When an O atom (neighbours Ga at 1.89 Å (which has 4 O), Zn at 2.00 Å (4 O), Zn at 2.12 Å (4 O), Zn at 2.13 Å (4 O); 2.41 Å from the defect) at an O vacancy (charge 0; the missing O was bonded to 1 In and 3 Zn; nearest metals In at 1.5 Å, Zn at 2.0 Å, Zn at 2.1 Å, Zn at 2.2 Å and Ga at 3.9 Å) in InGaZnO₄ in the amorphous state is calculated with LAK on r2SCAN geometries (remark: such values missed their lab check; a learned potential made the glass), the ¹⁷O C_Q is 1.28 MHz and the EFG asymmetry parameter η is 0.85.